Calculated properties

| crystal | space group | case | method | remark | result |
|---|---|---|---|---|---|
| Pb₂SeBr₂ | No. 166 | - | r2SCAN+rVV10 | - | distance to the convex hull 34 meV per atom; cohesion energy 3.24 eV/atom; density ρ 6.67 g/cm^3; formation energy E_f calculated with spin–orbit coupling (SOC) -0.767 eV/atom |
| Fe4Ga | I4/m | (121) surface, ending in Fe4Ga over Fe4Ga | DFT-r2SCAN | - | specific surface energy 1.98 J/m2 |
| zirconium(IV) silicate | No. 141 | substitutional La on the Zr site complexed with the H interstitial | DFT-r2SCAN | - | (0/-2) level relative to the valence band maximum 4.10 eV |
| PdSO4 | C2/c | N on O's site, site 8f at 0.17 0.06 0.79 | r2SCAN with HSE06 band edges | - | no. of unpaired electrons for defect charge +1 0.00; no. of unpaired electrons for defect charge 0 1; no. of unpaired electrons for defect charge -1 0.00 |
| CdZn3O4 | Pmn21 | Tb on Cd's site | r2SCAN with HSE06 band edges | further charges may be stable; 4f levels left out | (+1/0) level relative to the valence band maximum 1.96 eV; (+1/0) level's depth below the conduction band minimum 0.02 eV |
| ordered Mg₀.₅Hg₀.₅S (101̄0) surface | No. 156 | terminated by HgS over MgS, from the bulk band edges | DFT-r2SCAN | - | ionisation energy 6.27 eV |
| spinel ZnIn2O4 | Fd-3m | Zn on In's site | r2SCAN with HSE06 band edges | - | (0/-1) level relative to the valence band maximum 1.29 eV; (0/-1) level's depth below the conduction band minimum 1.66 eV |
| TiP2O6F2 | P-3 | (0001) surface, ending in F over P | r2SCAN+rVV10 | - | energy per unit area to cleave the crystal 14.9 meV/Å^2; mean of the two principal surface stresses (tension positive) 0.2 N/m |
| AgBa₂TeO₆ (101) surface | No. 87 | terminated by O over Ba, O and O, from the bulk band edges | DFT-HSE06 | - | conduction band minimum below the vacuum level 4.92 eV |
| 4H-carborundum | No. 186 | substitutional Ga on the Si site complexed with substitutional Mg on the Si site | DFT-HSE06 | - | (0/-1) level relative to the valence band maximum 0.66 eV; (0/-1) level's depth below the conduction band minimum 2.48 eV; (-1/-2) level relative to the valence band maximum 1.06 eV; (-1/-2) level's depth below the conduction band minimum 2.08 eV; (-2/-3) level relative to the valence band maximum 1.87 eV; (-2/-3) level's depth below the conduction band minimum 1.27 eV |
| W₂BaTeO₉ | No. 4 | substitutional F on the O site, site 2a at 0.01 0.14 0.7 | r2SCAN with HSE06 band edges | - | emission linewidth at 300 K for hole capture by the 0 charge state 0.68 eV |
| weberite-type NbPr₃O₇ (001) surface | - | terminated by half a plane of PrNb over 2 O, from the bulk band edges | DFT-HSE06 | 4f levels left out | conduction band minimum below the vacuum level 1.94 eV |
| MoLa₆O₁₂ | No. 148 | substitutional N on the O site, site 18f at 0.04 0.18 0.89 | DFT-HSE06 | - | (+3/+2) level relative to the valence band maximum 1.18 eV; (+3/+2) level's depth below the conduction band minimum 2.55 eV |
| Pt₄Zr₃ (101̄1) surface | No. 148 | terminated by Zr over Pt and Pt | DFT-r2SCAN | - | WF 4.05 eV |
| ferroelectric orthorhombic hafnium(IV) oxide | - | substitutional Mg on the Hf site complexed with substitutional Mg on the Hf site | DFT-r2SCAN | the host may rearrange around Mg_Hf(0) | association energy (energy released on pairing) for Mg(Hf)⁻² + Mg(Hf)⁰ ⇌ (Mg(Hf)-Mg(Hf))⁻² 1.05 eV |
| zinc-blende GaAs | F-43m | N on As's site next to O on As's site | DFT-HSE06 | the host may rearrange around N_As–O_As(-1) | M_tot (q = -1) 0 Bohr magnetons |
| Gd2ZrO5 | Cmcm | (100) surface, ending in Gd2ZrO5 over Gd2ZrO5, from the bulk band edges | DFT-HSE06 | - | ionisation energy 6.32 eV |
| Ag₈Ca₁₉N₇ (100) surface | No. 225 | terminated by Ag₄N over 5 Ca | DFT-r2SCAN | - | WF 2.84 eV |
| AlSr₂BaO₄F | No. 140 | O vacancy | r2SCAN with HSE06 band edges | - | no. of unpaired electrons for defect charge +2 0.00; no. of unpaired electrons for defect charge +1 1; no. of unpaired electrons for defect charge 0 0.00; no. of unpaired electrons for defect charge -1 1 |
| molybdite (molybdic anhydride) | - | electron self-trapping | r2SCAN+rVV10 | - | energy gain upon self-trapping 0.24 eV; level depth from the CBM (E_CBM − E) 0.73 eV; strain energy of the distorted lattice 0.49 eV |
| β-elemental tantalum (100) surface | No. 136 | terminated by Ta over 2 Ta | DFT-r2SCAN | - | mean of the two principal surface stresses (tension positive) 3.0 N/m |
| SnCdCuAgSe₄ (110) surface | No. 82 | terminated by CuSnSe₂ over Se | r2SCAN+rVV10 | - | WF 4.97 eV |
| RhCuCaO₄ (110) surface | No. 74 | terminated by half a plane of Ca over 2 O | DFT-r2SCAN | - | on-site magnetic moment μ of the outermost Cu atoms 0.51 Bohr magnetons |
| Ti3Al0.75Si0.25C2 | P63/mmc | random alloy | DFT-r2SCAN | - | V/N 12.5 Å³/atom |